DFT results

r²SCAN run on NiAs-type TiAs, (10-10) surface plane finished: NH2 adsorption energy using the regularized-restored SCAN (r²SCAN) functional = -1.65 eV